orthorhombic NbNiTa (Ima2)
functional: SevenNet-0 (machine-learned potential)
lowest Γ-point phonon frequency excluding acoustic modes (imaginary reported as negative): 82.33 cm-1